First-principles data

At the r²SCAN level, Y2MgGa2 in P4/mbm, No. 127 shows a spectral bandwidth of optical hyperbolicity of 0.00 eV, a CIELAB chroma C*ab of 2, a L* of 74, a minimum ħω_p over polarizations of 2.85 eV, a negative of the ratio of the real to the imaginary part of the permittivity at 250 nm of 0.30 and a spectral reflectance at 250 nm of 44 %.